MnCo3Ga4 (P4/mmm, #123), Pd dopant on a Co site (Pd_Co) (8-fold site), substitution level 1/12 by PBEsol -> electronic DOS in a window of about ±0.4 eV centered on the Fermi energy 0.543 states/eV per atom, electron spin polarization in an energy window around EF -8.06 %, total spin magnetic moment of the cell 9.553 μ_B, maximum site-projected spin moment 2.403 μ_B
MnCoSb (Fm-3m, #225) by LDA -> electronic DOS in a window of about ±0.4 eV centered on the Fermi energy 0.581 states/eV per atom, electron spin polarization in an energy window around EF -6.68 %, maximum site-projected spin moment 3.378 μ_B
In7As5Sb2 (C2/m, #12) by HSE03 -> electronic DOS in a window of about ±0.4 eV centered on the Fermi energy 0.470 states/eV per atom
MnNi6Zn (P4/mmm, #123), neutral Ni vacancy defect (v_Ni) (site 1 of 2), 32-atom simulation cell by PBEsol -> electronic DOS in a window of about ±0.4 eV centered on the Fermi energy 1.231 states/eV per atom, electron spin polarization in an energy window around EF -4.12 %, total spin magnetic moment of the cell 21.21 μ_B, maximum site-projected spin moment 3.072 μ_B
Sc6ZnIn (P4/mmm, #123), neutral In vacancy defect (v_In), 32-atom simulation cell by GAM -> electronic DOS in a window of about ±0.4 eV centered on the Fermi energy 1.501 states/eV per atom
SrCo2GeP (I4mm) by r2SCAN+SOC -> electronic DOS in a window of about ±0.4 eV centered on the Fermi energy 0.549 states/eV per atom
WCoPt (Imm2), neutral W-on-Pt antisite, 27-atom cell by r2SCAN -> electronic DOS in a window of about ±0.4 eV centered on the Fermi energy 0.807 states/eV per atom
Cu3BiTe4 (Fmm2, #42) by AM05 -> electronic DOS in a window of about ±0.4 eV centered on the Fermi energy 0.532 states/eV per atom
BaMg2AuAg (I4mm, #107), K dopant on a Ba site (K_Ba), substitution level 1/5 by HSEsol -> electronic DOS in a window of about ±0.4 eV centered on the Fermi energy 0.433 states/eV per atom
Y3Zn9Al2 (C2/m, #12), Cd dopant on an Al site (Cd_Al), substitution level 1/4 by r2SCAN+SOC -> electronic DOS in a window of about ±0.4 eV centered on the Fermi energy 0.418 states/eV per atom
Sn4As3Se (Cmmm, #65) by LDA -> electronic DOS in a window of about ±0.4 eV centered on the Fermi energy 0.450 states/eV per atom
Fe2TlS2 (I4/mmm), neutral S-on-Tl antisite, 25-atom cell by PBEsol -> electronic DOS in a window of about ±0.4 eV centered on the Fermi energy 0.491 states/eV per atom
Zr4Mo4CN7 (Pm, #6), neutral Mo vacancy defect (v_Mo) (site 1 of 4), 32-atom simulation cell by r2SCAN -> electronic DOS in a window of about ±0.4 eV centered on the Fermi energy 0.303 states/eV per atom
VMo3 (Fm-3m, #225), Ti dopant on a vanadium site (Ti_V), substitution level 1/8 by r2SCAN -> electronic DOS in a window of about ±0.4 eV centered on the Fermi energy 0.532 states/eV per atom
Ca2Ir3RhP4 (C222, #21) by r2SCAN -> electronic DOS in a window of about ±0.4 eV centered on the Fermi energy 0.397 states/eV per atom
Sc3TaCo4 (P4/mmm, #123), Ru dopant on a Co site (Ru_Co) (8-fold site), substitution level 1/16 by r2SCAN -> electronic DOS in a window of about ±0.4 eV centered on the Fermi energy 0.445 states/eV per atom, electron spin polarization in an energy window around EF 48.40 %, total spin magnetic moment of the cell 8.539 μ_B, maximum site-projected spin moment 1.288 μ_B